Crystal & Symmetry & lab value & Functional & Result \\
\hline
tetragonal ThRuIrAs$_{2}$ & P4/nmm, No. 129 & - & DFT-r2SCAN & calculated density 12.28 g/cc; formation energy ΔE$_{cp}$ relative to the most competing phases -25 meV per atom; cohesion energy 5.91 eV/atom; DOS at E$_{F}$ 0.49 per eV per atom \\
tetragonal LaCuO & I4/mmm, No. 139 & - & DFT-PBE & calculated density 5.67 g/cc; formation energy ΔE$_{cp}$ relative to the most competing phases 629 meV per atom; cohesion energy 4.98 eV/atom; DOS at E$_{F}$ 0.52 per eV per atom \\
rhombohedral Pb$_{4}$SnTe$_{5}$ & R-3m, No. 166 & - & r²SCAN+rVV10 & calculated density 7.81 g/cc; formation energy ΔE$_{cp}$ relative to the most competing phases 3 meV per atom; cohesion energy 3.29 eV/atom \\
YBr3 & P63/mmc & YBr3 (FeCl3 type, R-3): density = 3.95 g/cm³ & r²SCAN+D4 & calculated density 1.89 g/cc; formation energy ΔE$_{cp}$ relative to the most competing phases 130 meV per atom \\
KH4F5 & I-42m & KH4F5 (scheelite type, I41/a): density = 1.7 g/cm³ (single crystal, X-ray density, single-crystal X-ray diffraction) & DFT-PBE & calculated density 1.60 g/cc; formation energy ΔE$_{cp}$ relative to the most competing phases 29 meV per atom; cohesion energy 3.46 eV/atom \\
Cu3Sn & P63/mmc & Cu3Sn (orthorhombic Cu3Ti type, Pmmn): density = 8.9 g/cm³ & DFT-r2SCAN & calculated density 9.14 g/cc; formation energy ΔE$_{cp}$ relative to the most competing phases 26 meV per atom; cohesion energy 3.71 eV/atom; DOS at E$_{F}$ 0.25 per eV per atom \\
rhombohedral SrIrO$_{3}$ & R-3c, No. 167 & - & DFT-r2SCAN & calculated density 8.87 g/cc; cohesion energy 5.28 eV/atom; DOS at E$_{F}$ 0.369 per eV per atom \\
hexagonal Gd$_{3}$Si$_{5}$B & P-62m, No. 189 & - & DFT-PBE & calculated density 6.37 g/cc; formation energy ΔE$_{cp}$ relative to the most competing phases 66 meV per atom; cohesion energy 5.04 eV/atom; DOS at E$_{F}$ 0.58 per eV per atom \\
iridarsenite (IrAs2) & P21/c & density = 10.9 g/cm³ (iridarsenite, calculated from X-ray cell) & DFT-PBE & calculated density 10.50 g/cc; formation energy ΔE$_{cp}$ relative to the most competing phases -96 meV per atom; cohesion energy 4.89 eV/atom \\
hexagonal LiYbAs & P6$_{3}$/mmc, No. 194 & - & DFT-PBE & calculated density 7.06 g/cc; formation energy ΔE$_{cp}$ relative to the most competing phases 24 meV per atom; cohesion energy 3.09 eV/atom; DOS at E$_{F}$ 0.33 per eV per atom \\
ZrVCoAl & F-43m & - & DFT-PBE & calculated density 6.20 g/cc; cohesion energy 5.27 eV/atom \\
ZrGeTe & P4/nmm & density = 7.51 g/cm³ (tetragonal, directly measured, not X-ray) & DFT-PBEsol & calculated density 7.66 g/cc; DOS at E$_{F}$ 0.22 per eV per atom \\
rhombohedral ZrOSe & R-3m, No. 166 & - & r²SCAN+rVV10 & calculated density 5.73 g/cc; formation energy ΔE$_{cp}$ relative to the most competing phases 55 meV per atom; cohesion energy 6.47 eV/atom \\
orthorhombic Sc$_{2}$Hf$_{6}$Zr & Cmcm, No. 63 & - & DFT-r2SCAN & calculated density 10.15 g/cc; formation energy ΔE$_{cp}$ relative to the most competing phases 15 meV per atom; cohesion energy 5.76 eV/atom; DOS at E$_{F}$ 0.64 per eV per atom \\
tetragonal CsRb$_{3}$O$_{2}$ & P-4m2, No. 115 & - & DFT-r2SCAN & calculated density 4.32 g/cc; formation energy ΔE$_{cp}$ relative to the most competing phases 26 meV per atom; cohesion energy 2.48 eV/atom \\
trigonal Cs$_{2}$NbVBr$_{6}$ & P-3m1, No. 164 & - & r²SCAN+U+rVV10 & calculated density 4.59 g/cc \\